{"compound": "K4W2OCl10", "space_group": "Fmmm", "system": "S substituting for Cl (3-fold site), 1 in 20", "method": "HSE06", "remark": "doubtful: the cells may differ in a second way, such as a distortion that only some of them made, so their differences needn't come from the stated change", "electronic density of states near the Fermi level (within about 0.4 eV) [states/eV per atom]": 0.242}
{"compound": "Rb2NaNbOF5", "space_group": "I4mm", "method": "vdW-DF", "remark": "doubtful: the average over energy may be far from the value at the Fermi level itself, and can even change the other way", "electronic density of states near the Fermi level (within about 0.4 eV) [states/eV per atom]": 0.285}
{"compound": "AuCu2GeTe4", "space_group": "I-42m", "system": "sulfur incorporated on the tellurium sublattice, 1/16 substitution", "method": "PBEsol", "electronic density of states near the Fermi level (within about 0.4 eV) [states/eV per atom]": 0.410}
{"compound": "TiAl6 intermetallic", "space_group": "C2/m", "method": "r2SCAN", "electronic density of states near the Fermi level (within about 0.4 eV) [states/eV per atom]": 0.590}